Calculations on Y₂Ru₂Sn (#71) with r2SCAN yield a Drude plasma energy ħΩ_p of 3.35 eV, an rms electron group velocity at E_F of 3.72 ×10⁵ m/s, a product of electrical resistivity ρ and carrier mean free path λ of 17.7 ×10⁻¹⁶ Ω m², a lowest plasma frequency ω_p of 3.28 eV, a maximum plasma frequency of 3.46 eV and a product of bulk resistivity and mean free path (ρ_0λ) along the optimal axis of 16.5 ×10⁻¹⁶ Ω m². With r2SCAN, we obtain for Hf4Ni3Pt (Pmm2) a smallest nickel–nickel separation d_min of 2.63 Å, a distance between the nearest hafnium and nickel atoms of 2.65 Å and a distance between the nearest hafnium and platinum atoms of 2.70 Å. With r2SCAN, we obtain for Hf3MnN (Cmcm) a distance between the nearest hafnium and nitrogen atoms of 2.25 Å and a distance between the nearest hafnium and manganese atoms of 2.80 Å. With r2SCAN, we obtain for Mg5Rh3 (I4/mmm) an imaginary part of the interband dielectric function at 0.5 eV of 84, an imaginary part of the interband dielectric function at 0.75 eV of 46, an imaginary part of the interband dielectric function at 1 eV of 30, an imaginary part of the interband dielectric function at 1.25 eV of 26, an imaginary part of the interband dielectric function at 1.5 eV of 23 and an imaginary part of the interband dielectric function at 2 eV of 13. Calculations on SrYPd2P2 (P-3m1) with r2SCAN yield a real part ε_1 of the complex permittivity for 633 nm light of -0.04 and an imaginary part of the relative permittivity at 633 nm of 16. Calculations on CaAuF₄ (#140) with r2SCAN shifted to the HSE06 gap yield a zero-frequency electronic refractive index of 1.67, an electronic contribution to the dielectric constant of 2.80, an index of refraction at 589 nm of 1.72, a long-wavelength birefringence of 0.111, an optical anisotropy Δn (589 nm) of 0.156 and an Abbe number of 12. Calculations on ScNiZnIn (#216) with r2SCAN yield a real part ε_1 of the complex permittivity for 633 nm light of -1.4 and an imaginary part of the relative permittivity at 633 nm of 13. With r2SCAN, we obtain for Zr₅Ga₃O (#193) a Drude plasma energy ħΩ_p of 2.34 eV, an rms electron group velocity at E_F of 2.54 ×10⁵ m/s, a product of electrical resistivity ρ and carrier mean free path λ of 25.1 ×10⁻¹⁶ Ω m², a lowest plasma frequency ω_p of 2.06 eV, a maximum plasma frequency of 2.82 eV and a product of bulk resistivity and mean free path (ρ_0λ) along the optimal axis of 16.4 ×10⁻¹⁶ Ω m². Calculations on La₂Zn₅Si₃ (#99) with r2SCAN yield a formation energy of -0.50 eV atom⁻¹. With r2SCAN+rVV10, we obtain for La4SbAs2Se (P2/m) a σ_abs/V for a small spherical nanoparticle in water at λ = 400–700 nm of 10 μm²/μm³ and a σ_abs/V for a small spherical nanoparticle in water at λ = 700–1350 nm of 4.4 μm²/μm³. Calculations on C₁₇H₁₅NO₃ (#2) with r2SCAN+rVV10 yield an effective mass of holes in the a direction of 1.7 m₀. Calculations on GeS (#83) with r2SCAN+rVV10 yield an electron occupation of the 4s subshell per germanium atom of 1.7, an occupied Ge 4s band centre relative to the VBM of -6.82 eV, an electron occupation of the 4p subshell per germanium atom of 2.0, an electron occupation of the 3p subshell per sulfur atom of 4.4 and an occupied S 3p band centre relative to the VBM of -3.32 eV.